Simulation summary

crystal; system; functional; remark; segregation energy relative to the equivalent site in bulk RuAl (negative if bound), most stable site [eV]
tungsten occupying aluminum sites at a Σ7 (321)/[1̄11] symmetrical tilt boundary in RuAl with the CsCl structure; 1.0 solute atoms per nm²; GGA-PBEsol; "not checked against measurements; the solute's site lies off the boundary plane"; 0.20